DFT results

Crystal, Symmetry, System, Theory, Remark, Calculated Eg [eV], expt.
L10 IrTa, -, under uniaxial strain of +1% in the [100] direction, LAK, -, 0.0, -
orthorhombic BaGeSiZn₂, "Imm2, orthorhombic", same cell size and shape as BaZn₂AlGe, HSE06, -, 0.0, -
orthorhombic Br₂CaClK, "Cmcm, orthorhombic", -, evGW@r2SCAN, -, 8.4, -
Y2ScPt6Pd3, C2/m, -1.5% biaxial strain in the (010) plane, HSE06, -, 0.0, -
rhombohedral ordered Mg₀.₂Zn₀.₈S₀.₈Se₀.₂, "R3m, rhombohedral", -, HSE06, -, 2.9, -
Sc5SbP4, Immm, on the lattice of Y5SbP4, OFR2, -, 0.0, -
AgAl7, C2/m, on the lattice of CuAl7, AM05, -, 0.0, -
triclinic Cl₄TeW, "P1̄, triclinic", -, r2SCAN+D3(BJ), -, 0.9, -
V5Mo, C2/m, -, HSE06, doubtful: it relaxed to a cell whose proportions differ from the given one's by over 8%, 0.0, -
cubic B₃N₆NaSr₄, "Im3̄m, cubic", same cell size and shape as NaBa₄B₃N₆, HSE06, -, 2.6, -
Al2SnSi3O11, P1, -, DD-r2SCANH, -, 6.3, -
monoclinic ordered MgSiP₁.₅As₀.₅, "C2, monoclinic", -, r²SCAN, -, 1.6, -
rhombohedral BZr₂, "R3m, rhombohedral", -, SCAN, -, 0.0, -
rhombohedral CdCN₂ (cadmium carbodiimide), "R3̄m, rhombohedral", -, HSE03, -, 3.4, -
tetragonal GePRu₂Sc, "I4mm, tetragonal", -, TPSS, -, 0.0, -
hexagonal cadmium monosulfide, -, +0.75% shear deformation between [0001] and [11̄00], vdW-DF-cx, -, 1.3, unstrained CdS (P63mc): band gap 2.42 eV (bulk)
tetragonal ordered RuRh₂In₀.₅Ga₂.₅, "I4/mmm, tetragonal", -, LDA, -, 0.0, -
GeSiC2, P-4m2, -1.2% biaxial strain in the (001) plane, GGA-PBEsol, -, 1.3, -
trigonal ordered Na₀.₅Li₀.₅BeSb, "P3̄m1, trigonal", under uniaxial strain of +2.4% in the [112̄0] direction, evGW0@r2SCAN, -, 1.5, -
tetragonal GaLaO₂S, "P4mm, tetragonal", -, HSE06+D3, -, 2.6, -
rhombohedral GaIn₆P₇, "R3m, rhombohedral", -, BEEF-vdW, -, 0.5, -
rhombohedral ISY, "R3̄m, rhombohedral", -, LDA (VWN), -, 2.3, -
monoclinic CaGeHfO₅, "C2/c, monoclinic", -, r²SCAN, -, 4.5, -
monoclinic Li₂NaNb₃O₆, "Cm, monoclinic", -, HSE06, -, 2.4, -